Computed values

A Ga atom (neighbours O at 1.86, 1.96, 1.98 and 2.14 Å; H at 1.62 Å; nearest metal Ga at 3.07 Å; 1.62 Å from the defect) at interstitial H (charge -1; as H on metal; nearest metals Ga at 1.6 Å, Ga at 1.9 Å, Ga at 2.9 Å, Ga at 3.0 Å and Ga at 3.4 Å) in amorphous Ga2O3 was studied in HSE06 on r²SCAN geometries (remark: such values missed their lab check; a learned potential made the glass; usually not the lowest form at this charge; includes a lasting rearrangement of the glass), where its ⁷¹Ga quadrupolar coupling constant C_Q equals -31.9 MHz and its electric-field-gradient (EFG) asymmetry η equals 0.78. Within LAK on r²SCAN geometries, a Ga atom (bonded to 4 O; 2.81 Å from the defect) at interstitial H (charge +1; as a hydroxyl; nearest metals Ga at 2.5 Å, Ga at 2.5 Å, Ga at 2.8 Å, Zn at 3.1 Å and Zn at 3.3 Å) in amorphous gallium zinc oxide with an atomic Ga:Zn ratio of 5:1 (remark: such values missed their lab check; a learned potential made the glass) is found to have a ⁷¹Ga quadrupolar coupling constant C_Q of -7.3 MHz.